DFT results

Compound; Symmetry; Functional; Result
orthorhombic La3GaTe2; Fddd; r2SCAN+rVV10; ρλ along the worst axis 148 ×10⁻¹⁶ Ω m²
tetragonal CeAc4N5; I4; r²SCAN; ρλ along the worst axis 138 ×10⁻¹⁶ Ω m²
orthorhombic Sr2AgHg; Amm2; r²SCAN; ρλ along the worst axis 23.6 ×10⁻¹⁶ Ω m²
orthorhombic MgCoIr; Imma; r²SCAN; ρλ along the worst axis 17.3 ×10⁻¹⁶ Ω m²
tetragonal SrTi2Ir2; I4/mmm; r²SCAN; ρλ along the worst axis 20.8 ×10⁻¹⁶ Ω m²
tetragonal Ti4TaAl5; P4/mmm; r²SCAN; ρλ along the worst axis 16.2 ×10⁻¹⁶ Ω m²
orthorhombic CoP2; Pnnm; r²SCAN; ρλ along the worst axis 39.8 ×10⁻¹⁶ Ω m²
rhombohedral SrAu6Si; R-3m; r²SCAN; ρλ along the worst axis 22.3 ×10⁻¹⁶ Ω m²
tetragonal Sc2RuPt; P4/mmm; r²SCAN; ρλ along the worst axis 22.3 ×10⁻¹⁶ Ω m²
rhombohedral YNi3Al9; R32; r²SCAN; ρλ along the worst axis 36.2 ×10⁻¹⁶ Ω m²
tetragonal Y2Sc2CBi2; I4/mmm; r²SCAN; "ρλ along the worst axis 27.2 ×10⁻¹⁶ Ω m²; transport spin polarization 36 %"
tetragonal ordered W5Ge0.5Si2.5; I422; r²SCAN; ρλ along the worst axis 18.3 ×10⁻¹⁶ Ω m²